DFT results

[PBEsol] chalcopyrite CdSiAs2 (I-42d): energy of formation = -0.09 eV per atom [lab value: formation enthalpy = -74.5 kJ/mol]
[SCAN+rVV10] triclinic PdTe2Br6 (P-1, #2): energy of formation = -0.57 eV per atom
[LDA] tetragonal LiHg2TlS4 (I-42m, #121): energy of formation = -0.51 eV per atom
[vdW-DF-cx] trigonal TaMo2Se2Te4 (P3m1, #156): energy of formation = -0.42 eV per atom
[r2SCAN] orthorhombic BaOsN3 (Pmc2_1, #26) (remark: doubtful): energy of formation = -0.28 eV per atom
[PET-OMAD-S (machine-learned potential)] trigonal TaSi3CGe3 (P3m1, #156): energy of formation = 0.19 eV per atom
[OFR2] tetragonal CoCuAl (I4mm, #107) (remark: doubtful: it includes the strain energy of another functional's geometry): energy of formation = -0.20 eV per atom
[PBEsol] orthorhombic TiHf2TaSi4 (Pmmm, #47): energy of formation = -0.48 eV per atom
[HSE06] tetragonal AgNa2VSe4 (I-42m, #121): energy of formation = -0.75 eV per atom
[PET-OMat-S (machine-learned potential)] rhombohedral WCo3Si4 (R3, #146): energy of formation = -0.36 eV per atom
[HSE06] Pt5S (C2/m): energy of formation = 0.04 eV per atom
[PBEsol] trigonal LiAcFeH6 (P3m1, #156): energy of formation = -0.45 eV per atom
[r2SCAN+rVV10] monoclinic ordered MoReS3.5Te0.5 (Pm, #6) (remark: doubtful: it includes the strain energy of another functional's geometry): energy of formation = -0.64 eV per atom
[PBEsol] TaNbMn2Cr2 (Imm2): energy of formation = -0.15 eV per atom
[HSE06] BeCd3S4 (I-42m): energy of formation = -0.82 eV per atom
[PBEsol] hexagonal CrS (P6_3/mmc, #194) (remark: not the ground state): energy of formation = -0.52 eV per atom [lab value: CrS (phase not stated): formation enthalpy = -37.2 kcal/mol, or -0.807 eV/atom (298 K)]
[PET-OMat-S (machine-learned potential)] cubic SrC6 (Pm-3m, #221): energy of formation = 1.83 eV per atom
[r2SCAN] tetragonal VWFe2Co8 (P-4m2, #115) (remark: doubtful): energy of formation = 0.05 eV per atom
[MACE-MPA-0 (machine-learned potential)] tetragonal MgIr2O6 (P-42_1m, #113): energy of formation = -1.29 eV per atom
[r2SCAN] SiGe7P16 (R-3) (remark: doubtful): energy of formation = 0.06 eV per atom
[r2SCAN] WCrCo (Imma): energy of formation = 0.19 eV per atom
[HSE06] cubic ordered NbMnNiAl0.75Ga0.25 (P-43m, #215): energy of formation = 0.08 eV per atom
[PBEsol] CrAg3Te4 (Imm2): energy of formation = 0.06 eV per atom
[mBEEF] monoclinic TlGaAl3O8 (Cm, #8) (remark: doubtful: it includes the strain energy of another functional's geometry): energy of formation = -2.32 eV per atom
[PBEsol] cubic Mo3Au (Pm-3n, #223): energy of formation = 0.13 eV per atom
[AM05] tetragonal PbHg4Se5 (I-4m2, #119): energy of formation = -0.32 eV per atom
[PBEsol] monoclinic Zn2SnAs3 (Cc, #9): energy of formation = -0.08 eV per atom
[LDA] rhombohedral Pb3Hg2Te5 (R-3m, #166) (remark: doubtful: it includes the strain energy of another functional's geometry): energy of formation = -0.24 eV per atom
[PBEsol] Rb2SnBr2I2 (I4/mmm): energy of formation = -1.35 eV per atom
[MACE-MPA-0 (machine-learned potential)] trigonal Ru2PtCu4Al3 (P3m1, #156): energy of formation = 0.00 eV per atom
[MS2] trigonal Sn5Ge6C (P3m1, #156): energy of formation = 0.37 eV per atom
[PET-OMat-S (machine-learned potential)] Heusler ZrCo2Al: energy of formation = -0.54 eV per atom